DFT results

According to PET-OMat-S (machine-learned potential), Cd2 Cl1 P1 (space group P3m1) has a ΔE_f of -0.45 eV atom⁻¹.
At the PET-OMAD-S (machine-learned potential) level, Ge6 Si5 Sn1 (space group C2) shows an atomic volume of 22.2 Å^3/atom.